Calculations on LaIBr2 (No. 36) (+2% strain along [100], no Poisson relaxation) with rVV10 yield a strain energy of 2.356 meV/atom and a longitudinal stress in uniaxial tension (+) or compression (−) of 1.069 GPa.